Computed values

PBEsol on HSE06 geometries run on cubic indium oxide, F_i–Mg_In pair, charge -1, spin 1/2, on the In site with 6 O at a mean 2.18 Å, about C1 symmetry, nucleus: In with 6 O at 2.13 to 2.26 Å, 2.26 Å from the atom with the most spin (remark: a lower, rearranged state exists) finished: indium-115 quadrupole coupling constant eQV_zz/h = 95.6 MHz, integrated spin magnetization in the atom's Voronoi volume = -0.004 electrons